Rh(chd) adsorbed on Rh(211), chd: 1,3-cyclohexadiene by rev-vdW-DF2 → nearest-neighbor distance from adsorbate Rh to surface Rh 2.55 Å, shortest C–Rh bond length between adsorbate and surface 2.13 Å, longest intra-adsorbate Rh-C bond length 2.19 Å, longest C–C bond in the adsorbed species 1.53 Å